First-principles data

HSE06+D3 run on matlockite-type BiOI finished: calculated direct band gap = 2.60 eV, calculated band gap in the presence of spin-orbit coupling = 1.96 eV, crystallographic density Dx = 8.39 g/cm^3, energy relative to competing phases = -55 meV/atom; vs experimental value: smallest direct gap = 1.94 eV (298 K, optical absorption), band gap = 1.89 eV (matlockite (PbFCl type), single crystal, indirect), density = 7.92 g/cm³ (tetragonal, 298 K)
HSE06 run on monoclinic CdAg2GeTe2Se2 [No. 5] finished: calculated direct band gap = 0.79 eV